When the reaction MoH2Cp2* → MoHCp2* + H* on Mo(110) precovered with 11.4 H per nm² (1.75 nm² of surface per periodic cell) is calculated with RPBE//rev-vdW-DF2, the apparent activation energy relative to the gas-phase reactant is -1.08 eV and the transition-state energy relative to that on the clean surface, both referenced to the gas phase is 1.11 eV.